Computed values

HSE run on CuInS2(110) [I-42d]/GaP(110) [F-43m] heterointerface (remark: this method missed its lab check) finished: band offset CBM(CuInS2) − CBM(GaP) = -1.06 eV
r2SCAN+rVV10 with dielectric-dependent hybrid r2SCAN band edges run on GaAs(110) [F-43m]/InP(110) [F-43m] heterointerface (remark: this method missed its lab check) finished: band offset CBM(GaAs) − CBM(InP) = 0.19 eV [observed: the interface of InP with GaAs: conduction band offset 0.43 eV (in size)]
r2SCAN+rVV10 with dielectric-dependent hybrid r2SCAN band edges run on ZnTe(110) [F-43m]/InAs(110) [F-43m] heterointerface (remark: this method missed its lab check) finished: band offset CBM(ZnTe) − CBM(InAs) = 1.76 eV
r2SCAN+rVV10 run on AlSb(110) [F-43m]/CuInTe2(110) [I-42d] heterointerface (remark: this method missed its lab check) finished: band offset CBM(AlSb) − CBM(CuInTe2) = 0.74 eV
r2SCAN+rVV10 with dielectric-dependent hybrid r2SCAN band edges run on AlAs(100) [F-43m]/ZnSe(100) [F-43m] heterointerface, coincidence cell 2 (remark: this method missed its lab check) finished: band offset CBM(AlAs) − CBM(ZnSe) = -0.27 eV
r2SCAN+rVV10 with dielectric-dependent hybrid r2SCAN band edges run on CuInTe2(110) [I-42d]/CdSe(110) [F-43m] heterointerface (remark: this method missed its lab check) finished: band offset CBM(CuInTe2) − CBM(CdSe) = 0.37 eV
r2SCAN+rVV10 with HSE06 band edges run on AlP(110) [F-43m]/AlAs(110) [F-43m] heterointerface (remark: this method missed its lab check) finished: band offset CBM(AlP) − CBM(AlAs) = -0.45 eV
r2SCAN+rVV10 with HSE06 band edges run on F-43m InP(100) on F-43m InAs(100), fit 4 (remark: this method missed its lab check) finished: band offset CBM(InP) − CBM(InAs) = 0.71 eV [observed: the interface of InP with InAs: conduction band offset 0.5 eV (InP's edge is the higher)]
HSE run on F-43m GaAs(100) on F-43m GaP(100), fit 2 (remark: this method missed its lab check) finished: band offset CBM(GaAs) − CBM(GaP) = -0.37 eV
r2SCAN+rVV10 run on BeTe(110) [F-43m]/InP(110) [F-43m] heterointerface (remark: this method missed its lab check) finished: band offset CBM(BeTe) − CBM(InP) = 1.10 eV
r2SCAN+rVV10 with HSE06 band edges run on F-43m ZnSe(100) on F-43m GaAs(100), fit 2 (remark: this method missed its lab check) finished: band offset CBM(ZnSe) − CBM(GaAs) = 0.42 eV [observed: the interface of GaAs with ZnSe: conduction band offset 0.05 eV (in size, crystalline ZnSe on GaAs(100), photoemission)]
r2SCAN+rVV10 with dielectric-dependent hybrid r2SCAN band edges run on CuAlSe2(110) [I-42d]/BeTe(110) [F-43m] heterointerface (remark: this method missed its lab check) finished: band offset CBM(CuAlSe2) − CBM(BeTe) = -0.56 eV
HSE run on I-42d CuGaSe2(110) on F-43m AlAs(110) (remark: this method missed its lab check) finished: band offset CBM(CuGaSe2) − CBM(AlAs) = -0.46 eV
HSE run on F-43m GaSb(110) on F-43m AlSb(110) (remark: this method missed its lab check) finished: band offset CBM(GaSb) − CBM(AlSb) = -0.47 eV [observed: the interface of GaSb with AlSb: conduction band offset 0.49 eV (AlSb's edge is the higher)]
r2SCAN+rVV10 with dielectric-dependent hybrid r2SCAN band edges run on GaP(110) [F-43m]/ZnSe(110) [F-43m] heterointerface (remark: this method missed its lab check) finished: band offset CBM(GaP) − CBM(ZnSe) = 0.13 eV
r2SCAN+rVV10 run on F-43m ZnSe(110) on F-43m AlP(110) (remark: this method missed its lab check) finished: band offset CBM(ZnSe) − CBM(AlP) = -0.04 eV